formula & space group & system & theory & remark & substitution energy [eV] \\
\hline
chalcopyrite-type ZnGeP$_2$ & - & B at the Ge position (BGe), substituted fraction x = 1/8 & PET-OMat-S (machine-learned potential) & - & 0.5 \\
C11b MoGe$_2$ & - & Sn at the Ge position (SnGe), substituted fraction x = 1/18 & HSE06 & - & 0.9 \\
K2NbCl6 & P4/mnc & I substituting for Cl (1-fold site), 1 in 24 & SevenNet-l3i5 (machine-learned potential) & - & 0.9 \\
CaB$_2$GeO$_6$ & R$\bar{3}$ & Bi at the Ge position (BiGe), substituted fraction x = 1/4 & optB86b-vdW & doubtful: it includes the strain energy of another functional's geometry & 3.0 \\